First-principles data

BaNiO2 in Cmcm, +1.6% biaxial strain in the (100) plane by HSE06 → largest Ni–ligand distance in the first coordination shell 1.881 Å, ε_zz (z normal to the (100) plane) -0.758 %